First-principles data

## cyclo[CCHCHCHCH] adsorbed on Al/Ru-terminated RuAl(110)
rev-vdW-DF2 results
nearest surface Ru distance from adsorbate C: 2.06 Å
d_max(C-C) within the adsorbate: 1.46 Å
longest C–H bond in the adsorbed species: 1.10 Å